[r²SCAN] Pd13Sn2 (space group P-1): average volume per atom = 15.5 Å³ per atom
[r2SCAN+rVV10] lead(IV) sulfide (space group I4/mcm): shear modulus = 26 GPa, modulus of elasticity = 69 GPa
[r2SCAN, harmonic] Ca₂CuAg (space group Amm2): r2SCAN wavenumber of the lowest Γ-point optical phonon (negative when imaginary) = 98 cm⁻¹, highest q = 0 phonon frequency from the analytic part of the r2SCAN dynamical matrix = 191 cm⁻¹, lowest r2SCAN vibrational frequency among modes that double the unit cell (negative for an imaginary mode) = 51 cm⁻¹, largest-magnitude imaginary frequency in the r2SCAN phonon spectrum (shown as negative, 0 if none) = 0 cm⁻¹, maximum phonon frequency (r2SCAN) = 191 cm⁻¹, average phonon frequency ⟨ω⟩ calculated with r2SCAN = 120 cm⁻¹
[r²SCAN] ZrOs (space group Pm-3m), neutral Os vacancy: ΔM_tot per vacancy = 0.00 Bohr magnetons
[r²SCAN] Hf2SnN MAX phase (space group P63/mmc), (10-12) surface: E_surf = 1.45 J m⁻²
[r²SCAN] Cu₇Al (space group Fm3̄m): ΔHf = -0.09 eV/atom
[HSEsol] Cu₇MgIn₈Te₁₆ (space group I4̄): magnetization M = 0.00 μB/atom
[r²SCAN] BiPd2Te2 (space group P63/mmc), (0001) surface: r2SCAN molecular adsorption energy of H₂S = -0.08 eV
[r²SCAN] Zr₃Te₂ (space group I4/mmm): B0 = 41 GPa
[PBEsol] CuSi (space group Immm), (015) surface: E_surf = 1.12 J m⁻²
[r²SCAN] Ho6P5 (space group C2/m): elongation of the equilibrium crystal habit = 1, flatness of the Wulff polyhedron = 1.001, fraction of the Wulff shape covered by the predominant {hkl} family = 67 %, weighted surface energy of the Wulff shape = 0.87 J m⁻², 5 nm particle formation energy = -1.508 eV/atom, sphericity Ψ of the equilibrium particle shape = 0.81
[r²SCAN] ZrRuSb (space group F-43m): average volume per atom = 21.0 Å³ per atom
[HSE06] Ca₂BiVO₆ (space group Cmc2₁): calculated energy band gap = 4.13 eV
[r²SCAN] Ta₂Nb₅Co₆ (space group R3̄m), dilute Cu dopant: Cu solution enthalpy = 0.01 eV, ΔH_sol(Cu) at saturation = 0.02 eV, lattice volume change per dissolved copper atom = 2.2 Å³, ΔH_sol(saturation) − ΔH_sol(elemental reference) = 0.02 eV
[LDA] dihafnium silicide (space group I4/mcm), (101) surface: WF = 3.73 eV
[r²SCAN] Sc₅Sn₄ (space group Pnma), (010) surface: E_surf = 1.07 J m⁻²